{"compound": "orthorhombic In₂MgGeN₄", "space_group": "Pmm2", "method": "BLYP", "remark": "doubtful: it includes the strain energy of another functional's geometry", "formation energy per atom [eV/atom]": 0.12}
{"compound": "cubic LuAgRb₂F₆", "space_group": "Fm-3m", "method": "PBEsol", "median energy of optical transitions [eV]": 12.58, "Hill-averaged shear modulus GH [GPa]": 11.15, "VRH Young's modulus [GPa]": 30.98, "c11 [GPa]": 71.70, "c12 [GPa]": 33.94}
{"compound": "BaCaCuZn4Ge3", "space_group": "P-4m2", "system": "+3% biaxial strain in the (001) plane", "method": "r2SCAN", "cell volume per atom [Å³/atom]": 20.3}
{"compound": "K2NiF4-type Ca₂SiO₄", "space_group": "I4/mmm", "system": "under 8 GPa", "method": "HSE06", "calculated Eg (direct) [eV]": 6.984, "mh* (harmonic average over directions) [m_0]": 1.051}
{"compound": "rhombohedral GaPt₂RhSc₄", "space_group": "R-3m", "method": "MACE-MPA-0 (machine-learned potential)", "softest optical mode frequency at q = 0 (negative if unstable) [1/cm]": 55.04}
{"compound": "triclinic Sn₃Pd₄Au₂", "space_group": "P-1", "method": "PBEsol", "cell volume per atom [Å³/atom]": 17.7}
{"compound": "monoclinic HfCu₂SSe₂", "space_group": "C2/m", "system": "-2.4% uniaxial strain parallel to [010]", "method": "MACE-MPA-0 (machine-learned potential)", "energy difference ΔE with respect to the unstrained lattice [meV atom⁻¹]": 3.233, "uniaxial tensile stress (negative in compression) [GPa]": -2.074}
{"compound": "IrFeZn6", "space_group": "Pmm2", "method": "r2SCAN+rVV10", "remark": "not the ground state", "cell volume per atom [Å³/atom]": 13.3}